[HISS] zinc-blende GaAs [F-43m], iron replacing gallium, M_tot = 5 μ_B at q = 0, M_tot = 4 μ_B at q = -1: mass-weighted displacement ΔQ between charge states 0 and -1 = 1.17 amu^½ Å, largest atomic displacement between the 0 and -1 charge states = 0.03 Å
[optB88-vdW//rev-vdW-DF2] SiHCl3* → SiHCl2* + Cl* on Si-terminated Mo3Si(110) with 8.9 Cl nm⁻² preadsorbed, 1.35 nm² of surface per periodic cell (remark: the same calculation in rev-vdW-DF2 missed its lab check on clean surfaces' barriers; the saddle has no imaginary mode on a rigid slab; the surface itself rearranges; the layer rearranges into a higher form than its reference, and a lower one may exist; DFT didn't follow the whole path; the saddle is mainly another motion than the bond's breaking): activation energy from the adsorbed reactant = 3.42 eV, saddle-point energy with respect to the gaseous reactant = 3.04 eV
[HSE06-D3(BJ)//r2SCAN+rVV10] α-cristobalite SiO2(101) with 4.9 single silanols per nm², reaction O-H* + ReF6 → O-ReF5* + HF (first ligand exchange), 1.63 nm² cell (remark: r2SCAN+rVV10 missed its lab check on barriers): activation energy from the adsorbed state = 0.68 eV, ΔE_TS with reactants at infinite separation as reference = 0.32 eV, reverse activation barrier measured from the adsorbed final state = 0.62 eV, energetic span δE, max(E_j − E_i) with state j after state i, desorption included = 0.68 eV
[r2SCAN ΔSCF on r2SCAN+rVV10 geometries] bare monoclinic HfO2(001), C atom (bonded to O and Mo; one of 5 alike) of intact adsorbed Mo(CO)6, coverage 0.95 per nm² (remark: not checked against measurements; the surface is metastable, as it has a lower form; a bond of the surface opens): core-electron binding-energy shift of C 1s relative to C bonded to O and Mo in molybdenum hexacarbonyl vapour = -1.36 eV, initial-state part of the C 1s shift (relative to C bonded to O and Mo in gaseous hexacarbonylmolybdenum) = -0.43 eV, final-state (screening) part of the C 1s shift (relative to C bonded to O and Mo in gaseous hexacarbonylmolybdenum) = -0.93 eV
[PBE0-D3(BJ)/SMD//B3LYP-D4] aqueous oxidation of the Si-Ge bond of SiH2-Ge on an edge of a ten-atom cage cut from silicon and capped with H, as on a (100) face, with Si elsewhere (a cluster model of SiGe) by H2O2, microsolvated by 3 additional H2O, c(etchant) = 1 mol/L, oxidation in multiple steps (remark: this method missed its lab check): relative Gibbs energy of the pre-reactive complex (25 °C, separated reactants as zero) = 25.0 kJ/mol, Gibbs free energy of the intermediate (adduct) relative to the separated reactants at 25 °C = 94.6 kJ/mol, Gibbs free energy of TS2 relative to the free reactants at 25 °C (Ge–O forms, Si–Ge breaks, O–O breaks and 2 H transfers) = 103.0 kJ/mol, G(product complex) − G(separated reactants) at 25 °C = -358.8 kJ/mol
[r2SCAN molecular dynamics] pristine (100)-oriented Si0.5Ge0.5 surface with p(2×2)-ordered asymmetric dimers, one impact of a neutral 50 eV Ar atom, target at 0 K, bombarded at normal incidence, line of incidence 0.80 Å from Ge in the surface plane and 1.81 Å from Ge 1.5 Å beneath it, depth zero at the highest host atom, negative on the vacuum side (remark: one trajectory, not a mean): potential energy change at 24.1 fs = 10.84 eV, potential energy change at 30.4 fs = 4.18 eV, potential energy change at 42.5 fs = 3.59 eV, potential energy change at 75.5 fs = 16.63 eV, potential energy change at 198.7 fs = 30.75 eV, potential energy change at 276.7 fs = 26.23 eV
[ωB97M-V/SMD//B3LYP-D4] second transition state in the aqueous cleavage of the Si-O bond of Si(OH)3-OSi(CH3)3 (a cluster model of a silylated oxide or low-k film) by HF2⁻, 3 further explicit waters, etchant at 1 mol/L, associative path; at this point: Si-O breaks: Wiberg bond index of the Si–O bond to the leaving group = 0.22, intrinsic atomic orbital partial charge on the central silicon atom = 1.94 e, IAO partial charge of the leaving oxygen atom = -0.85 e
[optB88-vdW//rev-vdW-DF2] CH3CCHCCH2(ads) → CH3CCHCCH(ads) + H(ads) on Al-terminated NiAl(100) (remark: not checked against measurements): ΔE of reaction with adsorbates at infinite separation = -0.01 eV
[CCSD(T) with measured sublimation enthalpies and rev-vdW-DF2's formation energy of the solid] reaction 5 Mo(C6H6)2(g) + 3 SiH4(g) → Mo5Si3(s) + 10 C6H6(g) + 6 H2(g): ΔH_rxn(298 K) = -12.12 eV
[HISS] a regular Sn-Al bond with added F near the interface of amorphous Al2O3 on SnO(001), 0.7 Å into the SnO from interface 1 (remark: one site in one model; one charge is only metastable; the passivant doesn't stay bonded at the defect; the same calculation in HSE06 missed its lab check): thermodynamic charge-state transition energy (+1/-1) from the valence band top of SnO = -0.05 eV
[PBEsol] Ru-site Si at the commensurate RuAl(110)/TiN(111) heterointerface, Ti-terminated on the TiN side, 1 solute per 1.64 nm², 13:21 surface unit cell match, twist angle 11.3°, TiN strain 1.7% and -1.2% (remark: not checked against measurements; an idealized interface, with no sites tried inside the TiN): ΔE_seg for the lowest-energy segregation site, bulk RuAl substitutional reference (negative = attractive) = -0.49 eV
[optB88-vdW//rev-vdW-DF2] COOH adsorbed on Rh(111) precovered with 1.3 hfac per nm², 1.57 nm² cell, hfac: hexafluoroacetylacetonate (remark: the same calculation in rev-vdW-DF2 missed its lab check on clean surfaces; the clean surface's cell may differ in width): change in adsorbate binding energy from the clean surface (positive = weakened, negative = strengthened) = -0.22 eV
[G0W0@ωB97X-D3(BJ)//ωB97X-D3(BJ)] gaseous InCl2(iPr-amd), name: dichloro(N,N'-diisopropylacetamidinato)indium (remark: not checked against measurements): binding energy of occupied level 26, counted from the highest, with levels of like energy grouped = 24.6 eV, binding energy of occupied level 27, counted from the highest, with levels of like energy grouped = 24.8 eV, binding energy of occupied level 28, counted from the highest, with levels of like energy grouped = 25.0 eV, binding energy of occupied level 29, counted from the highest, with levels of like energy grouped = 25.1 eV, binding energy of occupied level 30, counted from the highest, with levels of like energy grouped = 25.5 eV, binding energy of occupied level 31, counted from the highest, with levels of like energy grouped = 27.5 eV
[PBEsol] zinc blende ZnO co-doped with 25% Li and 25% Al on the cation sites, 0 GPa, Zn24Li12Al12O48 quasirandom supercell, single configuration (remark: not checked against measurements): lattice parameter a = 4.444 Å
[PBEsol at r2SCAN's lattice] hexagonal La2O3, hydrogen at an interstitial site, charge -1, D3d symmetry, local vibrational mode: the 3rd highest of 3, mostly of atoms other than the defect's H (remark: its lab check passed, but had no case like this; may lie within the host's longitudinal optical band): harmonic mode frequency ω (70-site supercell, Brillouin zone sampled at one point) = 547 cm⁻¹
[LAK on r2SCAN geometries] amorphous indium-zinc oxide (1:5 In:Zn), Zn atom (bonded to 5 O at 2.01 to 2.16 Å), sample 4, generated by quenching, no defect introduced (remark: such values missed their lab check; a learned potential made the glass): ⁶⁷Zn C_Q = 20.5 MHz
[LAK on r2SCAN geometries] amorphous In-Zn oxide (In:Zn = 1:2), O atom (bonded to 2 In and 2 Zn; 3.92 Å from the defect) at interstitial H (charge +1; as a hydroxyl; nearest metals Zn at 2.2 Å, Zn at 2.5 Å, In at 2.6 Å, In at 2.6 Å and In at 2.8 Å) (remark: such values missed their lab check; a learned potential made the glass): NQCC C_Q for ¹⁷O = 1.92 MHz
[r2SCAN+rVV10] amorphous GeS2, reaction Ge-S + NH3 → Ge-NH2 + H-S of one molecule with one Ge-S bond, lowest found in a search over such bonds (remark: this method missed its lab check on reaction energies; a learned potential made the glass; includes a settling of the glass itself): ΔE_rxn (vs. free molecule + empty glass, negative = favourable) = -0.91 eV
[RPBE//rev-vdW-DF2] reaction [CH3][N]1[Si]2[N]([CH3])[C]12[CH3]* → cyclo[C(CH3)N(CH3)SiN(CH3)]* on Ni/Si-terminated NiSi(010) (axes b < a < c) (remark: further bonds break past the saddle; the top lies below the separated reactants or products): activation energy from the adsorbed reactant = 0.35 eV
[RPBE//rev-vdW-DF2] reaction Co(tmeda)* → Co(CH3N(CH2)CH2CH2N(CH3)CH3)* + H* on Al/Co-terminated CoAl(110) precovered with 5.5 AlCl per nm², 0.91 nm² cell, tmeda: tetramethylethylenediamine (remark: an adsorbed state may be short-lived): activation energy from the adsorbed reactant = 1.64 eV, reverse activation energy relative to the separately adsorbed products = 0.59 eV
[LAK on r2SCAN geometries] Zn2SnO4 (P4122) with 6.25% Ce substitution for Zn (1.5×10²¹ cm⁻³), periodic supercell, dopant charge state q = 0, site next to 4 O, undoped r2SCAN cell parameters, site point group 2, SOC not included (remark: not checked against measurements): Fermi level relative to the conduction band minimum in the rigid-band model of the undoped host with the same number of electrons = 1.361 eV, DOS at the Fermi level in the rigid-band approximation (undoped host, same electron density) = 2.2e+21 per eV per cm³
[HSE06] rutile SnO2, manganese replacing tin, charge +1, spin 2, about C2v symmetry, nucleus: Sn with 6 O at 2.02 to 2.25 Å, 3.94 Å from the atom with the most spin, mean of 2 alike: spin density integrated over the atom's Voronoi cell = -0.005 electrons, atomic s spin population ρ_s (PAW sphere) = -0.002 electrons, N_p↑ − N_p↓ in the atom's PAW sphere = -0.005 electrons, d-orbital spin population in the atom's PAW sphere = -0.003 electrons, f component of the site's PAW-sphere spin magnetisation = 0.001 electrons
[r²SCAN] α-Al2O3, rhenium replacing aluminum, charge-state-specific ground-state geometry (remark: the supercell may bias an open shell's anisotropy; not checked against measurements): lowest principal value of the force dipole tensor at defect charge q = +1, Fermi level at the top of the valence band (positive when it dilates the crystal) = 10.7 eV, middle of the three eigenvalues of the elastic dipole P, charge state q = +1, Fermi level pinned at the VBM, P > 0 for expansion = 10.7 eV, largest principal value of the elastic dipole tensor in charge state +1 with the Fermi level at the VBM (positive for lattice expansion) = 17.5 eV
[HSE06] beta-Si3N4, boron–titanium complex (B_Si–Ti_Si), charge 0, spin 1/2, about Cs symmetry, nucleus: N with 3 Si at 1.74 to 1.75 Å, 2.82 Å from the atom with the most spin, mean of 2 alike: ¹⁴N isotropic hyperfine coupling constant = 5.89 MHz, ¹⁴N dipolar HFCC A_dip (A∥ = A_iso + 2A_dip) = 4.72 MHz, e²Qq/h (¹⁴N) = -1.48 MHz, η = 0.13, spin density integrated over the atom's Voronoi cell = 0.082 electrons, atomic s spin population ρ_s (PAW sphere) = 0.003 electrons
[rev-vdW-DF2] the reaction Cu(CH3)* → Cu* + CH3* on Al/Cu-terminated θ-CuAl2(101): stretched Cu-C bond length in the TS geometry (bond breaking) = 2.83 Å, rigid-slab imaginary frequency at the first-order saddle point, given as a positive number = 57 cm⁻¹, total net Bader charge of the adsorbed species in the TS geometry = -1.57 e, ZPE correction to the forward barrier = -0.01 eV
[HSE06 ΔSCF on r2SCAN geometries] amorphous In-Ga-Zn oxide (In:Ga:Zn = 2:1:2), metal with a share of the trapped electrons at an O vacancy (charge 0) (remark: not checked against measurements; a learned potential made the glass; some sites may ionize in a larger cell; some sites include a lasting rearrangement of the glass): average Zn 2p chemical shift at 12 zinc sites from the mean zinc binding energy in the defect-free film = 0.05 eV, Zn 2p XPS binding-energy shift from the element's average in the defect-free film (lowest of 12 sites occupied by Zn) = -0.31 eV, Zn 2p core-level shift (CLS) from the mean Zn 2p BE of the defect-free film, maximum across the 12 sites that are Zn = 0.52 eV, 1σ spread of the Zn 2p core-level binding-energy shift over 12 sites where that atom is Zn = 0.27 eV
[HISS] wurtzite ZnO [P6_3mc], silver–vacancy complex (Ag_Zn–V_Zn), M_tot = 2 μ_B at q = +1, M_tot = 1 μ_B at q = 0 (remark: the spin is unsure; a lower electronic state was found; such values missed their lab check): reorganisation energy λ for q = +1, starting at the q = 0 equilibrium geometry = 0.93 eV, S_HR in charge state +1, from the geometry of charge state 0 = 35, ħω_eff, charge state q = +1, along the +1/0 configuration coordinate = 23 meV, reorganisation energy λ for q = 0, starting at the q = +1 equilibrium geometry = 1.08 eV, S_HR in charge state 0, from the geometry of charge state +1 = 35, ħω_eff, charge state q = 0, along the +1/0 configuration coordinate = 27 meV
[r2SCAN + T-matrix and Boltzmann transport] α-GaN, arsenic at an interstitial site, q = +3, defect density 1×10²⁰ cm⁻³, without phonon-carrier scattering, orientational average (remark: this method missed its lab check on dopants that give free carriers; the defect's scattering is probably a little low): lattice thermal conductivity at room temperature with a boundary scattering length of 20 nm = 12.9 W/mK, lattice thermal conductivity at room temperature with a boundary scattering length of 100 nm = 23.5 W/mK, lattice thermal conductivity at room temperature with a boundary scattering length of 1000 nm = 37.4 W/mK
[r²SCAN] ordered In0.5Al0.5P [P-4m2], manganese replacing aluminum: nearest-neighbor Mn-P distance (charge state +1) = 2.34 Å, off-center distance of the Mn dopant, charge state +1 = 0.08 Å, nearest-neighbor Mn-P distance (charge state 0) = 2.38 Å, off-center distance of the Mn dopant, charge state 0 = 0.02 Å, nearest-neighbor Mn-P distance (charge state -1) = 2.43 Å, off-center distance of the Mn dopant, charge state -1 = 0.01 Å
[optB88-vdW//rev-vdW-DF2] reaction Mo(CH2CHCH2)Cp(CO)2* → Mo(cyclo[CCHCHCHCH])(CH2CHCH2)(CO)2* + H* on Mo(110) precovered with 4.6 NH per nm², 1.75 nm² of surface per periodic cell (remark: the same calculation in rev-vdW-DF2 missed its lab check on clean surfaces' barriers; the barrier may be too high, as the path starts above the reactants' lowest state): activation energy from the adsorbed reactant = 1.62 eV, saddle-point energy with respect to the gaseous reactant = -2.85 eV, transition-state destabilisation relative to the clean surface, both energies referenced to the gas (positive = less stable) = 0.96 eV
[transition-state theory on r2SCAN+rVV10] rutile-TiO2(110), adsorbate-free, reaction MeOH → OMe* + H* (dissociative adsorption), cell cross-section 1.15 nm² parallel to the surface (remark: this method missed its lab check on barriers; sensitive to the slab's thickness): log10 of the surface reaction rate constant in s⁻¹, starting from the adsorbed state, at 100 °C = 11.9, log10 of the surface reaction rate constant in s⁻¹, starting from the adsorbed state, at 200 °C = 12.0, log10 of the surface reaction rate constant in s⁻¹, starting from the adsorbed state, at 300 °C = 12.1, log10 of the surface reaction rate constant in s⁻¹, starting from the adsorbed state, at 400 °C = 12.2
[r2SCAN-D4/SMD//B3LYP-D4] the aqueous cleavage of the B-O bond of B(OH)2-OSi(OH)3 (a cluster model of borosilicate glass) by H3PO4 with H3O⁺, 3 further explicit waters, etchant at 1 mol/L, its parts already together, associative path (remark: this method missed its lab check): Gibbs energy of activation at 25 °C taken as the largest increase from the reactants or any preceding minimum = 57.7 kJ/mol, log₁₀(k_TST/s⁻¹) per bond (25 °C, [preassociated etchant] = 1 M) = 2.7